* MgCr2O4 (Fd-3m): r²SCAN ρ_calc 4.42 g/cc, E_coh per atom 5.50 eV/atom; vs measured: density 4.42 g/cm³ (spinel, X-ray density)
* Eu2RhPd2Si3 (Amm2): r²SCAN ρ_calc 7.77 g/cc, signed distance to the hull of all other phases (positive above) 22 meV per atom, E_coh per atom 4.90 eV/atom, electronic density of states at the Fermi level N(EF) 0.84 per eV per atom
* EuW2Si2N (P4/mmm): r²SCAN ρ_calc 10.36 g/cc, signed distance to the hull of all other phases (positive above) 150 meV per atom, E_coh per atom 5.87 eV/atom, electronic density of states at the Fermi level N(EF) 0.59 per eV per atom
* WNiBe (Pnma): GGA-PBE ρ_calc 12.45 g/cc, signed distance to the hull of all other phases (positive above) 107 meV per atom, E_coh per atom 5.83 eV/atom, electronic density of states at the Fermi level N(EF) 0.52 per eV per atom
* Li4Ca3Si2N6 (C2/m): r²SCAN ρ_calc 2.86 g/cc, signed distance to the hull of all other phases (positive above) 8 meV per atom, E_coh per atom 4.53 eV/atom
* TlInSi2Se6 (P1): r2SCAN+rVV10 ρ_calc 5.15 g/cc, signed distance to the hull of all other phases (positive above) 8 meV per atom, E_coh per atom 3.66 eV/atom
* RbAuS (Cmcm): r²SCAN ρ_calc 5.75 g/cc, signed distance to the hull of all other phases (positive above) -27 meV per atom, E_coh per atom 3.26 eV/atom
* Cs3MnCl5 (I4/mcm): GGA-PBE ρ_calc 3.13 g/cc, signed distance to the hull of all other phases (positive above) -1 meV per atom, E_coh per atom 3.24 eV/atom; vs measured: density 3.35 g/cm³ (Cs3CoCl5 type, directly measured)
* LiZrPtIn (F-43m): GGA-PBE ρ_calc 9.67 g/cc, signed distance to the hull of all other phases (positive above) -64 meV per atom, E_coh per atom 4.68 eV/atom
* TaNbS2 (P-6m2): r²SCAN ρ_calc 9.06 g/cc, signed distance to the hull of all other phases (positive above) 185 meV per atom, E_coh per atom 6.02 eV/atom, electronic density of states at the Fermi level N(EF) 0.62 per eV per atom
* trigonal Ge2Sb2Te5: r2SCAN+D4 ρ_calc 6.31 g/cc; vs measured: density 6.35 g/cm³ (trigonal, single crystal, X-ray density)
* Tl2O (P-3m1): r2SCAN+rVV10 ρ_calc 10.32 g/cc, E_coh per atom 3.20 eV/atom; vs measured: Tl2O (R-3m): cohesive energy 2.69 eV per atom (heats of formation); Tl2O (rhombohedral, R-3m): density 10.36 g/cm³
* WMoCl6 (P312): r2SCAN+U+rVV10 ρ_calc 4.23 g/cc, signed distance to the hull of all other phases (positive above) 2 meV per atom
* Rh2MnSi (Pnma): r²SCAN ρ_calc 8.63 g/cc, signed distance to the hull of all other phases (positive above) 74 meV per atom, E_coh per atom 5.36 eV/atom, electronic density of states at the Fermi level N(EF) 0.42 per eV per atom
* CaLaAl2 (Fm-3m): r²SCAN ρ_calc 3.63 g/cc, signed distance to the hull of all other phases (positive above) 107 meV per atom, E_coh per atom 3.60 eV/atom, electronic density of states at the Fermi level N(EF) 0.65 per eV per atom
* BeSO4 (P3121): r²SCAN ρ_calc 2.75 g/cc, signed distance to the hull of all other phases (positive above) 11 meV per atom, E_coh per atom 4.99 eV/atom; vs measured: BeSO4 (α, tetragonal, I-4): density 2.44 g/cm³
* Cs3IO2(IO3)2 (Cm): r2SCAN+rVV10 ρ_calc 5.17 g/cc, signed distance to the hull of all other phases (positive above) 74 meV per atom, E_coh per atom 3.16 eV/atom
* LaPtSi (I41md): r²SCAN ρ_calc 9.02 g/cc, signed distance to the hull of all other phases (positive above) -62 meV per atom, E_coh per atom 6.01 eV/atom, electronic density of states at the Fermi level N(EF) 0.63 per eV per atom
* Co(OH)F (Pnma): r²SCAN ρ_calc 4.22 g/cc, E_coh per atom 4.22 eV/atom
* α-NaFeO2: r²SCAN ρ_calc 4.37 g/cc, signed distance to the hull of all other phases (positive above) 53 meV per atom, E_coh per atom 4.60 eV/atom; vs measured: NaFeO2 (phase not stated): density 4.05 g/cm³
* Cs3TlPoS (P-1): optB86b-vdW ρ_calc 5.44 g/cc
* Li2TiGeO5 (P4/nmm): r2SCAN+rVV10 ρ_calc 3.73 g/cc, signed distance to the hull of all other phases (positive above) 16 meV per atom, E_coh per atom 5.51 eV/atom
* ZnMnS2 (Pna21): r2SCAN+rVV10 ρ_calc 3.78 g/cc, signed distance to the hull of all other phases (positive above) 12 meV per atom, E_coh per atom 3.85 eV/atom
* Na2Li2PbO4 (C2/m): r²SCAN ρ_calc 5.51 g/cc, E_coh per atom 3.78 eV/atom